Simulation summary

Crystal & Space group & experimental value & Theory & Remark & Formation enthalpy [eV atom⁻¹] \\
\hline
In3GaP2Sb2 & Pmm2 & - & optPBE-vdW & - & -0.13 \\
intermetallic VNb$_{3}$ & P4/mmm & - & MACE-MPA-0 (machine-learned potential) & - & 0.03 \\
intermetallic Ti$_{5}$Sn & Cmmm & - & DFT (r2SCAN) & - & -0.21 \\
InScGaAl$_{2}$N$_{5}$ & Cm & - & DFT (r2SCAN) & - & -1.11 \\
NbPt$_{2}$S$_{3}$Se$_{3}$ & Cm & - & r2SCAN+D3(BJ)-ATM+SOC & doubtful: it includes the strain energy of another functional's geometry & -0.61 \\
B1 PbS & - & formation enthalpy = -98.3 kJ/mol (rocksalt, 300 K) & r2SCAN+rVV10 & - & -0.74 \\
In$_{4}$NAs$_{2}$Sb & I-4 & - & DFT-PBEsol & - & -0.01 \\
magnesium tin tungsten oxide MgSn$_{2}$WO$_{6}$ & R3 & - & DFT-PBEsol & - & -1.93 \\